{"compound": "BiO₂(110) surface", "space_group": "C2/c", "system": "film thickness 15.4 Å", "method": "PBEsol+D3(BJ)", "workfunction [eV]": 5.37}